Mo(110), with half a layer of O in threefold hollows (2×1), C atom (in C6H6, which has no bond to the surface; bonded to H and 2 C; one of 6 alike) of reacted (benzene)(1,3-cyclohexadiene)ruthenium (split into C6H8Ru (on Mo and O) and C6H6 (with no bond to the surface)), coverage 0.89 per nm²
functional: r2SCAN on r2SCAN+rVV10 geometries
remark: other products may be lower
ground-state Bader charge of C: -0.04 e
range of initial-state C 1s core-level shifts among like atoms (max − min): 0.06 eV

α-cristobalite SiO$_2$ (101) with silanol number α$_{OH}$ = 4.9 nm⁻² (single silanols), C atom (in C4H10AlO; bonded to 3 H and C; one of 2 alike) of the adsorbed product of the step O-H* + AlMe2(OiPr) → O-AlMe(OiPr)* + CH4, areal coverage of 0.61 per square nanometer
functional: r2SCAN on r2SCAN+rVV10 geometries
remark: the product may have lower forms
ground-state Bader charge of C: 0.04 e
Bader charge on C in the core-hole state, including the charge of the hole: -1.11 e
adsorbate's uptake of Bader electrons in response to core ionisation (overstates the charge transfer): 0.06

Ru(0001) surface with a monolayer of hydrogen adsorbed at fcc hollow sites, C atom (bonded to 3 H and C) of intact adsorbed BuNH2, areal coverage of 0.99 per square nanometer
functional: r2SCAN on r2SCAN+rVV10 geometries
remark: the hole is probably overscreened in this small cell
Bader charge on C in the core-hole state, including the charge of the hole: -1.11 e
adsorbate's uptake of Bader electrons in response to core ionisation (overstates the charge transfer): 0.24

hydroxylated monoclinic HfO$_2$ ($\bar{1}$11) facet with 2.3 terminal OH and 2.3 μ-OH groups per nm², C atom (in C12H14Hf; bonded to H, 2 C and Hf; one of 8 alike) of the adsorbed product of the step O-H* + O-Hf(MeCp)2(OMe)* → (O)2Hf(MeCp)2* + MeOH (earlier: Hf(MeCp)2Me(OMe) binds at O-H and loses Me as CH4), areal coverage of 0.76 per square nanometer
functional: r2SCAN on r2SCAN+rVV10 geometries
remark: the product may have lower forms
ground-state Bader charge of C: -0.20 e
Bader charge on C in the core-hole state, including the charge of the hole: -1.28 e
adsorbate's uptake of Bader electrons in response to core ionisation (overstates the charge transfer): 0.16
range of initial-state C 1s core-level shifts among like atoms (max − min): 0.33 eV